First-principles data

1. mono-F diamond(100)-(2×1), one F per dimer atom, etch step F(g) → F (on the site's own C), with the surface's C-C parted (the first reaction of F• near the C-C back bond of (*C)2(*CF)CF), 1.01 nm² surface cell: r2SCAN+rVV10 carbon-fluorine distance in the transition-state geometry, for the bond that forms 1.91 angstrom, lower-bound estimate of the imaginary harmonic frequency at the transition state 269 1/cm